Computed values

a-Si3N4 with 4.3 NH2/nm² and 4.3 NH/nm², HfI4 adsorbed on a full inhibitor layer of acetylacetone (enol) (bound by Hacac + NH2* → C5H7O2* + NH3; 3.4 per nm²), 10 Pa gas pressure, 1.16 nm² cell
functional: transition-state theory on r2SCAN+rVV10
remark: not checked against measurements; one patch of a glass that a learned potential made; the slab has a lower form; with estimated vibrations
common logarithm of the fraction of sites occupied by the intact molecule at equilibrium at 250 °C, disregarding reactions: -1.7

clean TiN(100), MoCl5 adsorbed on a full inhibitor layer of bis(dimethylamino)dimethylsilane (bound by SiMe2(NMe2)2 → SiC4H12N* + C2H6N*; 1.1 per nm²), less one molecule per cell,, 10 Pa gas pressure, 1.78 nm² cell
functional: transition-state theory on rev-vdW-DF2//r2SCAN+rVV10
remark: not checked against measurements; with estimated vibrations
common logarithm of the fraction of sites occupied by the intact molecule at equilibrium at 400 °C, disregarding reactions: 0.0

SiOCH, modeled as methylated amorphous SiO2 with 2.8 Si-CH3 and 1.4 OH per nm², butylamine adsorbed, 10 Pa gas pressure, 1.45 nm² cell
functional: transition-state theory on r2SCAN+rVV10
remark: not checked against measurements; one patch of a glass that a learned potential made; the slab may have a lower form
common logarithm of the fraction of sites occupied by the intact molecule at equilibrium at 250 °C, disregarding reactions: -4.4

amorphous Al2O3 film surface with an areal OH density of 7.2/nm², (diethylamino)trimethylsilane adsorbed, 10 Pa gas pressure, 1.11 nm² cell
functional: transition-state theory on r2SCAN+rVV10
remark: not checked against measurements; one patch of a glass that a learned potential made; the slab has a lower form
common logarithm of the fraction of sites occupied by the intact molecule at equilibrium at 250 °C, disregarding reactions: -5.0

bare W(110), Mo(CO)6 adsorbed on a full inhibitor layer of octylphosphonic acid (bound by OctPO3H2 → PC8H18O3* + ½ H2; 5.4 per nm²), less one molecule per cell,, 1.48 nm² cell, gas at 10 Pa
functional: transition-state theory on rev-vdW-DF2//r2SCAN+rVV10
remark: not checked against measurements; the reference layer relaxed to a lower form; with estimated vibrations
common logarithm of the fraction of sites occupied by the intact molecule at equilibrium at 250 °C, disregarding reactions: -9.3

clean Cu(111) surface, HfCl4 adsorbed on a full inhibitor layer of benzotriazole (bound by benzotriazole → C6H4N3* + ½ H2; 4.7 per nm²), less one molecule per cell,, 10 Pa gas pressure, 1.48 nm² cell
functional: transition-state theory on r2SCAN+rVV10
remark: not checked against measurements; the inhibitors move aside, over an unknown barrier; with estimated vibrations
common logarithm of the fraction of sites occupied by the intact molecule at equilibrium at 250 °C, disregarding reactions: 0.0

ruthenium (0001) with 100% of its fcc hollows filled by adsorbed H, butanethiol adsorbed, 10 Pa gas pressure, 1.01 nm² cell
functional: transition-state theory on r2SCAN+rVV10
remark: not checked against measurements
common logarithm of the fraction of sites occupied by the intact molecule at equilibrium at 250 °C, disregarding reactions: -7.2

amorphous HfO2 film surface with an areal OH density of 6.7/nm², tetrakis(dimethylamido)hafnium adsorbed on a full inhibitor layer of 2,2,6,6-tetramethyl-3,5-heptanedione (enol) (bound by Hthd + OH* → C11H19O2* + H2O; 1.7 per nm²), 10 Pa gas pressure, 1.19 nm² cell
functional: transition-state theory on HSE06-D3(BJ)//r2SCAN+rVV10
remark: not checked against measurements; one patch of a glass that a learned potential made; with estimated vibrations
common logarithm of the fraction of sites occupied by the intact molecule at equilibrium at 250 °C, disregarding reactions: -9.4